DFT results

[TASK on r2SCAN geometries] ZnO (P63mc) with Lu on 2.78% of the Zn sites (1.2×10²¹ cm⁻³), periodic array of neutral dopants, at the undoped r2SCAN lattice, no spin-orbit coupling (remark: the same calculation in HSE06 missed its lab check): rise of the absorption edge (undoped host with as many electrons in rigid bands) = 1.281 eV, optical effective mass (undoped host with as many electrons in rigid bands) = 0.460 m_e, unscreened plasma energy (undoped host with as many electrons in rigid bands) = 1.88 eV
[TASK on r2SCAN geometries] heavily boron-doped germanium (Fd-3m, 3.12% of sites substituted, 1.4×10²¹ cm⁻³), regularly spaced neutral dopants, constrained to the pristine r2SCAN cell, no SO coupling, CBM assigned to the L point (remark: the same calculation in HSE06 missed its lab check): rise of the absorption edge (undoped host with as many holes in jellium) = 0.988 eV, optical effective mass (undoped host with as many holes in jellium) = 0.299 m_e, unscreened plasma energy (undoped host with as many holes in jellium) = 2.51 eV
[TASK on r2SCAN geometries] Ge (Fd-3m) with B on 1.56% of the Ge sites (6.8×10²⁰ cm⁻³), periodic array of neutral dopants, at the undoped r2SCAN lattice, no spin-orbit coupling, conduction band edge taken at L (remark: the same calculation in HSE06 missed its lab check): rise of the absorption edge = 0.627 eV, optical effective mass of the holes = 0.270 m_e, unscreened plasma energy = 1.87 eV
[LAK on r2SCAN geometries] F-43m InP containing 3.1×10²⁰ cm⁻³ of C_P defects (1.56% of P sites), non-SOC calculation, ordered array of charge-neutral dopants, undoped r2SCAN+rVV10 cell parameters (remark: the same calculation in HSE06 missed its lab check): rise of the absorption edge (undoped host with as many holes in rigid bands) = 0.209 eV, optical effective mass (undoped host with as many holes in rigid bands) = 0.537 m_e, unscreened plasma energy (undoped host with as many holes in rigid bands) = 0.887 eV
[LAK on r2SCAN geometries] R3m-structured InGaZnO4 with 7.7×10²⁰ Hf atoms per cubic centimeter in place of 6.25% of its In atoms, crystal with Ga and Zn in separate layers, periodic array of neutral dopants, at the undoped r2SCAN lattice, site symmetry 3m, no spin-orbit coupling (remark: the same calculation in HSE06 missed its lab check; another form is close in energy, and other methods may prefer it): rise of the absorption edge (undoped host with as many electrons in rigid bands) = 0.979 eV, optical effective mass (undoped host with as many electrons in rigid bands) = 0.394 m_e, unscreened plasma energy (undoped host with as many electrons in rigid bands) = 1.64 eV
[DFT (r2SCAN)] C2/m β-Ga2O3 with 8.33% Sn-for-Ga substitution (3.2×10²¹ dopants per cm³), ordered array of neutral impurities, 6 nearest-neighbor O, pure host's r2SCAN lattice, local symmetry Cs, spin-orbit coupling neglected (remark: the same calculation in HSE06 missed its lab check): rise of the absorption edge (undoped host with as many electrons in rigid bands) = 1.910 eV, optical effective mass (undoped host with as many electrons in rigid bands) = 0.593 m_e, unscreened plasma energy (undoped host with as many electrons in rigid bands) = 2.72 eV
[TASK on r2SCAN geometries] F-43m InAs containing 2.8×10²⁰ cm⁻³ of Si_As defects (1.56% of As sites), non-SOC calculation, ordered array of charge-neutral dopants, undoped r2SCAN+rVV10 cell parameters (remark: the same calculation in HSE06 missed its lab check): rise of the absorption edge = 0.228 eV, optical effective mass of the holes = 0.467 m_e, unscreened plasma energy = 0.906 eV
[LAK on r2SCAN geometries] P-doped Ge (Fd-3m, 8.1×10²⁰ cm⁻³, 1.85 at.% substitutional P), regularly spaced neutral dopants, constrained to the pristine r2SCAN cell, no SO coupling, CBM assigned to the L point (remark: the same calculation in HSE06 missed its lab check; the sampled k-points may miss some valleys): rise of the absorption edge (undoped host with as many electrons in jellium) = 0.386 eV, optical effective mass (undoped host with as many electrons in jellium) = 0.188 m_e, unscreened plasma energy (undoped host with as many electrons in jellium) = 2.44 eV
[DFT (r2SCAN)] F-43m GaAs containing 3.4×10²⁰ cm⁻³ of Cd_Ga defects (1.56% of Ga sites), non-SOC calculation, ordered array of neutral impurities, host at its undoped r2SCAN lattice constants (remark: the same calculation in HSE06 missed its lab check): rise of the absorption edge (undoped host with as many holes in rigid bands) = 0.284 eV, optical effective mass (undoped host with as many holes in rigid bands) = 0.396 m_e, unscreened plasma energy (undoped host with as many holes in rigid bands) = 1.09 eV
[LAK on r2SCAN geometries] C2/m β-Ga2O3 with 1.67% F substitution on the O sublattice (9.5×10²⁰ dopants/cm³), ordered array of neutral impurities, 3 nearest-neighbor Ga of which 1 tetrahedral, pure host's r2SCAN lattice, local symmetry Cs, spin-orbit coupling neglected (remark: the same calculation in HSE06 missed its lab check; another form is close in energy, and other methods may prefer it): rise of the absorption edge (undoped host with as many electrons in rigid bands) = 1.027 eV, optical effective mass (undoped host with as many electrons in rigid bands) = 0.427 m_e, unscreened plasma energy (undoped host with as many electrons in rigid bands) = 1.75 eV
[TASK on r2SCAN geometries] F-43m InP containing 6.1×10²⁰ cm⁻³ of Si_In defects (3.12% of In sites), non-SOC calculation, ordered array of charge-neutral dopants, undoped r2SCAN+rVV10 cell parameters (remark: the same calculation in HSE06 missed its lab check): rise of the absorption edge (undoped host with as many electrons in rigid bands) = 0.810 eV, optical effective mass (undoped host with as many electrons in rigid bands) = 0.282 m_e, unscreened plasma energy (undoped host with as many electrons in rigid bands) = 1.73 eV
[DFT (r2SCAN)] S-doped InAs (F-43m, 6.25% of As sites substituted, 1.1×10²¹ cm⁻³), non-SOC calculation, ordered array of charge-neutral dopants, undoped r2SCAN+rVV10 cell parameters (remark: the same calculation in HSE06 missed its lab check): rise of the absorption edge (undoped host with as many electrons in rigid bands) = 1.569 eV, optical effective mass (undoped host with as many electrons in rigid bands) = 0.256 m_e, unscreened plasma energy (undoped host with as many electrons in rigid bands) = 2.45 eV
[HSE06 on r2SCAN geometries] Se-doped InP (F-43m, 6.25% of P sites substituted, 1.2×10²¹ cm⁻³), non-SOC calculation, ordered array of charge-neutral dopants, undoped r2SCAN+rVV10 cell parameters (remark: this method missed its lab check; the sampled k-points may miss some valleys): rise of the absorption edge (undoped host with as many electrons in jellium) = 1.182 eV, optical effective mass (undoped host with as many electrons in jellium) = 0.290 m_e, unscreened plasma energy (undoped host with as many electrons in jellium) = 2.41 eV
[LAK on r2SCAN geometries] InP (F-43m) with Mg on 6.25% of the In sites (1.2×10²¹ cm⁻³), periodic array of neutral dopants, at the undoped r2SCAN+rVV10 lattice, no spin-orbit coupling (remark: the same calculation in HSE06 missed its lab check): rise of the absorption edge (undoped host with as many holes in rigid bands) = 0.461 eV, optical effective mass (undoped host with as many holes in rigid bands) = 0.575 m_e, unscreened plasma energy (undoped host with as many holes in rigid bands) = 1.71 eV
[DFT (r2SCAN)] InP (F-43m) with Mg on 3.12% of the In sites (6.1×10²⁰ cm⁻³), periodic array of neutral dopants, at the undoped r2SCAN+rVV10 lattice, no spin-orbit coupling (remark: the same calculation in HSE06 missed its lab check): rise of the absorption edge (undoped host with as many holes in rigid bands) = 0.324 eV, optical effective mass (undoped host with as many holes in rigid bands) = 0.512 m_e, unscreened plasma energy (undoped host with as many holes in rigid bands) = 1.28 eV
[HSE06 on r2SCAN geometries] F-43m GaAs containing 6.9×10²⁰ cm⁻³ of S_As defects (3.12% of As sites), non-SOC calculation, ordered array of neutral impurities, host at its undoped r2SCAN lattice constants (remark: this method missed its lab check): rise of the absorption edge (undoped host with as many electrons in rigid bands) = 0.795 eV, optical effective mass (undoped host with as many electrons in rigid bands) = 0.196 m_e, unscreened plasma energy (undoped host with as many electrons in rigid bands) = 2.20 eV
[HSE06 on r2SCAN geometries] Se-doped GaN (P63mc, 2.08% of N sites substituted, 9.2×10²⁰ cm⁻³), non-SOC calculation, ordered array of neutral impurities, host at its undoped r2SCAN lattice constants (remark: this method missed its lab check): rise of the absorption edge (undoped host with as many electrons in rigid bands) = 1.324 eV, optical effective mass (undoped host with as many electrons in rigid bands) = 0.406 m_e, unscreened plasma energy (undoped host with as many electrons in rigid bands) = 1.76 eV
[LAK on r2SCAN geometries] R3m-structured InGaZnO4 with 4.9×10²⁰ Hf atoms per cubic centimeter in place of 4% of its Ga atoms, non-SOC calculation, crystal with distinct Ga and Zn layers, ordered array of charge-neutral dopants, undoped lattice constants from r2SCAN (remark: the same calculation in HSE06 missed its lab check): rise of the absorption edge (undoped host with as many electrons in rigid bands) = 0.766 eV, optical effective mass (undoped host with as many electrons in rigid bands) = 0.359 m_e, unscreened plasma energy (undoped host with as many electrons in rigid bands) = 1.37 eV
[TASK on r2SCAN geometries] C2/m β-Ga2O3 with 1.67% Ge substitution on the Ga sublattice (6.3×10²⁰ dopants/cm³), ordered array of neutral impurities, 4 nearest-neighbor O, pure host's r2SCAN lattice, local symmetry Cs, spin-orbit coupling neglected (remark: the same calculation in HSE06 missed its lab check; another form is close in energy, and other methods may prefer it): rise of the absorption edge (undoped host with as many electrons in rigid bands) = 0.781 eV, optical effective mass (undoped host with as many electrons in rigid bands) = 0.406 m_e, unscreened plasma energy (undoped host with as many electrons in rigid bands) = 1.47 eV
[DFT (r2SCAN)] Cd-doped InP (F-43m, 6.25% of In sites substituted, 1.2×10²¹ cm⁻³), non-SOC calculation, ordered array of charge-neutral dopants, undoped r2SCAN+rVV10 cell parameters (remark: the same calculation in HSE06 missed its lab check): rise of the absorption edge (undoped host with as many holes in rigid bands) = 0.519 eV, optical effective mass (undoped host with as many holes in rigid bands) = 0.540 m_e, unscreened plasma energy (undoped host with as many holes in rigid bands) = 1.77 eV
[DFT (r2SCAN)] F-43m InP containing 6.1×10²⁰ cm⁻³ of Be_In defects (3.12% of In sites), non-SOC calculation, ordered array of charge-neutral dopants, undoped r2SCAN+rVV10 cell parameters (remark: the same calculation in HSE06 missed its lab check): rise of the absorption edge = 0.329 eV, optical effective mass of the holes = 0.527 m_e, unscreened plasma energy = 1.27 eV
[HSE06 on r2SCAN geometries] heavily oxygen-doped GaN (P63mc, 2.78% of the nitrogen replaced, 1.2×10²¹ dopant atoms/cm³), non-SOC calculation, ordered array of neutral impurities, host at its undoped r2SCAN lattice constants (remark: this method missed its lab check): rise of the absorption edge (undoped host with as many electrons in rigid bands) = 1.528 eV, optical effective mass (undoped host with as many electrons in rigid bands) = 0.446 m_e, unscreened plasma energy (undoped host with as many electrons in rigid bands) = 1.94 eV
[LAK on r2SCAN geometries] Si-doped InAs (F-43m, 6.25% of As sites substituted, 1.1×10²¹ cm⁻³), non-SOC calculation, ordered array of charge-neutral dopants, undoped r2SCAN+rVV10 cell parameters (remark: the same calculation in HSE06 missed its lab check): rise of the absorption edge (undoped host with as many holes in rigid bands) = 0.534 eV, optical effective mass (undoped host with as many holes in rigid bands) = 0.516 m_e, unscreened plasma energy (undoped host with as many holes in rigid bands) = 1.72 eV
[LAK on r2SCAN geometries] GaAs (F-43m) with Si on 3.7% of the Ga sites (8.1×10²⁰ cm⁻³), periodic array of neutral dopants, at the undoped r2SCAN lattice, no spin-orbit coupling (remark: the same calculation in HSE06 missed its lab check): rise of the absorption edge (undoped host with as many electrons in rigid bands) = 0.661 eV, optical effective mass (undoped host with as many electrons in rigid bands) = 0.217 m_e, unscreened plasma energy (undoped host with as many electrons in rigid bands) = 2.27 eV
[TASK on r2SCAN geometries] F-43m InP containing 7.3×10²⁰ cm⁻³ of Ge_P defects (3.7% of P sites), non-SOC calculation, ordered array of charge-neutral dopants, undoped r2SCAN+rVV10 cell parameters (remark: the same calculation in HSE06 missed its lab check): rise of the absorption edge = 0.156 eV
[LAK on r2SCAN geometries] Sb-doped Ge (Fd-3m, 2.0×10²⁰ cm⁻³, 0.463 at.% substitutional Sb), regularly spaced neutral dopants, constrained to the pristine r2SCAN cell, no SO coupling, CBM assigned to the L point (remark: the same calculation in HSE06 missed its lab check; the sampled k-points may miss some valleys): rise of the absorption edge (undoped host with as many electrons in jellium) = 0.168 eV, optical effective mass (undoped host with as many electrons in jellium) = 0.151 m_e, unscreened plasma energy (undoped host with as many electrons in jellium) = 1.36 eV
[DFT (r2SCAN)] F-43m InP containing 6.1×10²⁰ cm⁻³ of Si_P defects (3.12% of P sites), non-SOC calculation, ordered array of charge-neutral dopants, undoped r2SCAN+rVV10 cell parameters (remark: the same calculation in HSE06 missed its lab check): rise of the absorption edge = 0.246 eV, optical effective mass of the holes = 0.513 m_e, unscreened plasma energy = 1.28 eV
[DFT (r2SCAN)] heavily indium-doped germanium (Fd-3m, 3.12% of sites substituted, 1.4×10²¹ cm⁻³), regularly spaced neutral dopants, constrained to the pristine r2SCAN cell, no SO coupling, CBM assigned to the L point (remark: the same calculation in HSE06 missed its lab check): rise of the absorption edge (undoped host with as many holes in rigid bands) = 0.923 eV, optical effective mass (undoped host with as many holes in rigid bands) = 0.316 m_e, unscreened plasma energy (undoped host with as many holes in rigid bands) = 2.44 eV
[LAK on r2SCAN geometries] β-Ga2O3 (C2/m) with Ti on 4.17% of the Ga sites (1.6×10²¹ cm⁻³), periodic array of neutral dopants, site beside 6 O, at the undoped r2SCAN lattice, site symmetry m, no spin-orbit coupling (remark: the same calculation in HSE06 missed its lab check; dopant states pin the Fermi level, so the carrier count is an estimate): rise of the absorption edge (undoped host with as many electrons in rigid bands) = 0.137 eV, optical effective mass (undoped host with as many electrons in rigid bands) = 0.289 m_e, unscreened plasma energy (undoped host with as many electrons in rigid bands) = 0.389 eV
[HSE06 on r2SCAN geometries] F-43m InP containing 7.3×10²⁰ cm⁻³ of Te_P defects (3.7% of P sites), non-SOC calculation, ordered array of charge-neutral dopants, undoped r2SCAN+rVV10 cell parameters (remark: this method missed its lab check; the sampled k-points may miss some valleys): rise of the absorption edge (undoped host with as many electrons in jellium) = 1.085 eV, optical effective mass (undoped host with as many electrons in jellium) = 0.271 m_e, unscreened plasma energy (undoped host with as many electrons in jellium) = 1.92 eV
[TASK on r2SCAN geometries] InAs (F-43m) with Zn on 1.56% of the In sites (2.8×10²⁰ cm⁻³), periodic array of neutral dopants, at the undoped r2SCAN+rVV10 lattice, no spin-orbit coupling (remark: the same calculation in HSE06 missed its lab check): rise of the absorption edge (undoped host with as many holes in rigid bands) = 0.245 eV, optical effective mass (undoped host with as many holes in rigid bands) = 0.451 m_e, unscreened plasma energy (undoped host with as many holes in rigid bands) = 0.922 eV
[TASK on r2SCAN geometries] heavily antimony-doped germanium (Fd-3m, 3.12% of sites substituted, 1.4×10²¹ cm⁻³), regularly spaced neutral dopants, constrained to the pristine r2SCAN cell, no SO coupling, CBM assigned to the L point (remark: the same calculation in HSE06 missed its lab check; the sampled k-points may miss some valleys): rise of the absorption edge (undoped host with as many electrons in jellium) = 0.659 eV, optical effective mass (undoped host with as many electrons in jellium) = 0.193 m_e, unscreened plasma energy (undoped host with as many electrons in jellium) = 3.12 eV